Simulation summary

Calculations on the etch step (*O)3SiF + HF(g) + NH3(g) → (*O)2SiF2 + *OH + NH3(g) (HF breaking the Si-O back bond, with NH3 as the proton's relay) on amorphous SiO2 with 1.4 free OH per nm² (at the Si that starts bonded to F at 1.58, O at 1.63, O at 1.63 and O at 1.65 Å, whose 1.65 Å bond breaks, 1.45 nm² cell) with r2SCAN+rVV10 (remark: this method missed its lab check on barriers; a barrierless path may exist; a higher saddle may lie on the way; one patch of a glass that a learned potential made; one site of one small amorphous model; the saddle covers only a later part of the step; the surface is metastable, as it has a lower form) yield an activation barrier (from the start of the path) of 0.09 eV, a transition-state energy (relative to the separated reactants) of -1.55 eV and an overall barrier (largest rise from any state to a later one, desorption included) of 0.60 eV.